Calculated properties

methylated a-SiO₂ (SiOCH model) with 2.8 Si-CH₃ and 1.4 OH per nm², reaction O-H* + Si(nBu)(OH)3 → O-Si(nBu)(OH)2* + H2O (Si(nBu)(OH)3 = butyltrihydroxysilane), at a gas pressure of 10 Pa, in a 1.45 nm² simulation cell by transition-state theory on r²SCAN+rVV10 (remark: this method missed its lab check on sticking probabilities; one patch of a glass that a learned potential made; the slab may have a lower form; with estimated vibrations) → log10 of the site-normalised net rate (s⁻¹) at 150 °C, parallel reactions not considered -6.5, log10 of the site-normalised net rate (s⁻¹) at 250 °C, parallel reactions not considered -5.9, log10 of the site-normalised net rate (s⁻¹) at 350 °C, parallel reactions not considered -5.5, log10 of the site-normalised net rate (s⁻¹) at 450 °C, parallel reactions not considered -5.1